Calculated properties

At the DFT-PBEsol level, the (001) surface plane of zirconium titanium carbide Zr2Ti3C5 [Immm] (slab thickness = 7.9 Å) shows a surface energy per unit area of 3.47 J/m2.

According to PET-OMat-S (machine-learned potential), the (001) surface plane of Ta-Mo compound Ta3Mo [P2_1/m] (slab thickness = 11.0 Å) has a surface energy per unit area of 2.66 J/m2.

At the DFT (r2SCAN) level, the (010) surface plane of MoPt2-type WPt2 (slab thickness = 7.9 Å) shows a surface energy per unit area of 3.12 J/m2.

According to DFT-PBEsol, the (100) surface plane of Ca-Au-Cd compound CaAu4Cd2 [I4/mmm] (slab thickness = 7.1 Å) has a surface energy per unit area of 1.08 J/m2.

According to DFT (LDA), the (001) surface plane of niobium oxide NbO2 [P2_1/c] (slab thickness = 5.1 Å) (remark: doubtful: it includes the strain energy of another functional's geometry) has a surface energy per unit area of 1.19 J/m2.

According to DFT-PBEsol, the (10-10) surface plane of rubidium plutonium chloride Rb2PuCl6 [P-3m1] (slab thickness = 12.5 Å) has a surface energy per unit area of 0.09 J/m2.

At the DFT (LDA) level, the (100) surface of anti-B-sesquioxide-type Mg3N2 [C2/m] (15.3 Å film) (remark: doubtful: it includes the strain energy of another functional's geometry) shows a surface energy per unit area of 1.66 J/m2.

According to DFT (r2SCAN), the (110) surface plane of La-Y-Pd-Cu compound LaYPdCu [F-43m] (slab thickness = 5.0 Å) has a surface energy per unit area of 0.83 J/m2.

At the DFT-PBEsol level, the (001) surface plane of Hf-Ta-W compound HfTa5W6 [Immm] (slab thickness = 6.8 Å) shows a surface energy per unit area of 3.19 J/m2.

At the MACE-MPA-0 (machine-learned potential) level, the (10-10) surface of Ti6In2O [P-3m1] (10.2 Å film) shows a surface energy per unit area of 1.44 J/m2.

According to DFT (r2SCAN), the (11-20) surface of NbTi2C3 [P-3m1] (9.2 Å film) has a surface energy per unit area of 3.70 J/m2.

At the MACE-MPA-0 (machine-learned potential) level, the (10-10) surface plane of strontium ruthenium germanide SrRuGe3 [P6_3/mmc] (slab thickness = 10.6 Å) shows a surface energy per unit area of 0.72 J/m2.

According to HISS+SOC, the (110) surface plane of post-perovskite MgGeO3 [Cmcm] (slab thickness = 10.8 Å) (remark: doubtful: it includes the strain energy of another functional's geometry) has a surface energy per unit area of 1.67 J/m2.

According to DFT (r2SCAN), the (10-10) surface plane of W-Co-Al compound WCo4Al [P-3m1] (slab thickness = 12.0 Å) has a surface energy per unit area of 2.36 J/m2.

At the hybrid DFT (HSE06) level, the (101) surface plane of W-Pt-Zn compound WPt5Zn4 [P4/mmm] (slab thickness = 5.5 Å) (remark: doubtful: it includes the strain energy of another functional's geometry) shows a surface energy per unit area of 1.72 J/m2.

According to DFT-PBEsol, the (100) surface of BaPt2Zn2 [I4/mmm] (4.3 Å film) has a surface energy per unit area of 0.99 J/m2.

At the HISS+SOC level, the (10-10) surface of RbBS2 [R-3c] (7.6 Å film) (remark: doubtful: it includes the strain energy of another functional's geometry) shows a surface energy per unit area of 0.27 J/m2.

At the DFT-PBEsol level, the (110) surface plane of Ti-Nb-Mo compound TiNbMo2 [Fm-3m] (slab thickness = 4.5 Å) shows a surface energy per unit area of 2.63 J/m2.

According to r2SCAN+SOC, the (110) surface plane of hafnium zirconium carbide Hf2ZrC3 [I4/mmm] (slab thickness = 4.6 Å) (remark: doubtful: it includes the strain energy of another functional's geometry) has a surface energy per unit area of 1.89 J/m2.

According to hybrid DFT (HSE06), the (11-20) surface of RuRh2Pd [R-3m] (8.0 Å film) (remark: doubtful: it includes the strain energy of another functional's geometry) has a surface energy per unit area of 2.39 J/m2.

At the hybrid DFT (HSE06) level, the (001) surface plane of Pt-Ni-Zn compound PtNiZn3 [C2/c] (slab thickness = 8.6 Å) (remark: doubtful: it includes the strain energy of another functional's geometry) shows a surface energy per unit area of 1.27 J/m2.

According to SevenNet-l3i5 (machine-learned potential), the (101) surface plane of hafnium silver germanide HfAgGe2 [P4/nmm] (slab thickness = 3.6 Å) has a surface energy per unit area of 1.27 J/m2.

According to hybrid DFT (HSE06), the (100) surface plane of MgHg4STe4 [I-4m2] (slab thickness = 4.5 Å) has a surface energy per unit area of 0.12 J/m2.

At the BEEF-vdW level, the (111) surface plane of cesium tungsten bromide Cs2WBr6 [Fm-3m] (slab thickness = 12.2 Å) (remark: doubtful: it includes the strain energy of another functional's geometry) shows a surface energy per unit area of 0.13 J/m2.